First-principles data

optB88-vdW//rev-vdW-DF2 gives Al(CH$_3$)$_3$ on Al/Sc-terminated Al$_3$Sc(111) with preadsorbed acac (2.5 nm⁻²) (2.03 nm² cell, acac: acetylacetonate) (remark: the same calculation in rev-vdW-DF2 missed its lab check on clean surfaces; the layer rearranges into a higher form than its reference, and a lower one may exist; the clean surface's cell may differ in width) an E$_{ads}$ − E$_{ads}$(clean surface), positive if weaker of 0.14 eV. HSE06 on r2SCAN+rVV10 geometries predicts that Sn-alloyed anatase TiO$_2$ with 7 Sn on the Ti sublattice per 8 formula units (one quasi-random cell, stress-free) (remark: the same calculation in r2SCAN+rVV10 missed its lab check; these methods wrongly put other TiO2 phases below rutile) has an energy relative to rutile of 156.8 meV per formula unit. r²SCAN predicts that wurtzite-type GaN with gadolinium substituted on 33.3% of the cation sites ((0001) film at -3% biaxial strain, one quasi-random Ga32Gd16N48 cell, single domain) (remark: not checked against measurements) has an elastic tensor component C$_{11}$ of 226 GPa, an elastic tensor component C$_{12}$ of 124 GPa, an elastic tensor component C$_{13}$ of 119 GPa, an elastic tensor component C$_{33}$ of 267 GPa and an elastic tensor component C$_{44}$ of 37 GPa. HSE06 on r2SCAN geometries gives an O atom (neighbours Zn at 1.97 Å (which has 4 O), In at 2.13 Å (5 O), In at 2.20 Å (4 O), In at 2.25 Å (6 O); 3.09 Å from the defect) at an O vacancy holding one H (charge 0; as H on metal; the missing O was bonded to 2 In and 1 Zn; nearest metals Zn at 1.8 Å, In at 2.1 Å, In at 2.4 Å, Zn at 2.9 Å and Ga at 3.6 Å) in a-InGaZnO (In:Ga:Zn = 2:1:2) (remark: a learned potential made the glass; this form is never the stable one in HSE06) a site-projected s spin magnetisation (PAW sphere) of 0.010 electrons and a p component of the local spin magnetization in the PAW sphere of 0.106 electrons. ωB97M-V/SMD//B3LYP-D4 gives the fifth transition state in the aqueous cleavage of the Si-N bond of Si(NH2)2(OH)-NHSiH3 (a cluster model of silicon nitride) by water (helped by H2PO4⁻) (3 further explicit waters, etchant at 1 mol/L, associative path; at this point: Si-O breaks) a Wiberg bond index of the Si–N bond to the leaving group of 0.74, an IAO net charge q(Si) of the central atom of 1.79 e and an IAO charge on the leaving N of -1.20 e. r²SCAN gives interstitial C diffusion in TiSi (titanium monosilicide) (Pnma) (at the highest saddle for diffusion along [010], C next to 2 Ti and 2 Si) (remark: rough, from a coarse k-mesh) a V$_{rel}$ of 8.5 Å^3. HSE06 + Boltzmann transport with a constant mean free path predicts that silver subfluoride (Ag$_2$F) (P$\bar{3}$m1) (r2SCAN structure) (remark: the same calculation in r2SCAN missed its lab check; so anisotropic that a polycrystal's value can lie far from the mean) has a low-field Hall coefficient R$_0$ for H ∥ a at T = 295 K of -1.55 ×10⁻¹⁰ m³/C, an ordinary Hall coefficient R$_0$ in the low-field limit (T = 295 K, H ∥ c, negative for electrons) of -2.73 ×10⁻¹⁰ m³/C and a directional mean of the ordinary Hall coefficient for ω$_{cτ}$ ≪ 1 at 295 K (R$_H$ < 0 for electrons) of -1.95 ×10⁻¹⁰ m³/C. PBEsol on r2SCAN+rVV10 geometries predicts that an m-HfO$_2$ (001) slab in vacuum (P21/c, 7 cation layers) (bare) (remark: not checked against measurements) has a surface energy γ (mean of both faces) of 1.70 J m-2, an energy with respect to the bulk monoclinic (P21/c) phase of 400.2 meV per cation and a magnitude of the vacuum-level offset between the two faces of 0.02 eV. PBE0-D3(BJ)//ωB97X-D3(BJ) gives the gas-phase ion-pair formation e⁻ + TiCl3(O2CH) → TiCl2(O2CH)⁺ + Cl⁻ + e⁻ (remark: not checked against measurements) a 0 K thermochemical threshold energy of 7.97 eV. r²SCAN predicts that an O atom (neighbours In at 2.17 Å (which has 5 O), In at 2.21 Å (5 O), In at 2.21 Å (5 O), In at 2.25 Å (6 O); 2.99 Å from the defect) at an O vacancy (charge +1; the missing O was bonded to 1 In, 1 Ga and 1 Zn; nearest metals Zn at 1.7 Å, Ga at 2.0 Å, In at 2.2 Å, Ga at 2.8 Å and Zn at 3.5 Å) in a-InGaZnO (In:Ga:Zn = 2:1:1) (remark: a learned potential made the glass; it may ionize in a larger cell; this form is never the stable one in HSE06) has a site-projected s spin magnetisation (PAW sphere) of 0.004 electrons and a p component of the local spin magnetization in the PAW sphere of 0.040 electrons. r2SCAN on rescaled PBEsol geometries predicts that cleavage along a (110) plane doped with Sb at Fe sites in Fe (elemental iron) (Im$\bar{3}$m) (4.55 Sb per nm² or 1 per 4 primitive cells of the plane, neutral cell, cut between atomic planes 1.97 Å apart) (remark: the same calculation in PBEsol missed its lab check) has a segregation energy per Sb atom from the bulk to the relaxed fracture surface (negative for an embrittler) of -2.30 eV and a relative shift of the relaxed separation work from the pure-crystal value of -31.2 %. RPBE on rescaled rev-vdW-DF2 geometries predicts that a single substitutional Mg impurity in the surface plane of Mo(100) (remark: the same calculation in rev-vdW-DF2 missed its lab check on pure metals; reference state: run without spin, though it may be magnetic) has a segregation energy E$_{seg}$ with respect to the same type of site at a depth of 4.6 Å (negative if this site is favoured) of -2.45 eV.